Simulation summary

## Zn$_{6}$Pd$_{5}$Rh (Cmmm)
DFT (r2SCAN) results
average interband ε₂ between 800 and 2500 nm: 22

## Rh$_{2}$NdB$_{2}$C (I4/mmm)
DFT (r2SCAN) results
D(E$_{F}$): 0.32 per eV per atom